Calculated properties

Within r2SCAN on rescaled RPBE geometries, P trapped at a vacancy in Ni in Fm-3m (ferromagnetic) (remark: not checked against measurements; this functional tends to overestimate metals' moments) is found to have a log10 of the vacancy-to-host-atom ratio at which half of the phosphorus is trapped at 100 °C of -55.7, a log10 of the vacancy-to-host-atom ratio at which half of the phosphorus is trapped at 400 °C of -31.4 and a log10 of the vacancy-to-host-atom ratio at which half of the phosphorus is trapped at 800 °C of -20.2.
P trapped at a vacancy of Si in TiSi in Pnma was studied in PBEsol on rescaled r2SCAN geometries (remark: not checked against measurements), where its log10 of the vacancy-to-host-atom ratio at which half of the phosphorus is trapped at 100 °C equals -83.9, its log10 of the vacancy-to-host-atom ratio at which half of the phosphorus is trapped at 400 °C equals -46.7 and its log10 of the vacancy-to-host-atom ratio at which half of the phosphorus is trapped at 800 °C equals -29.4.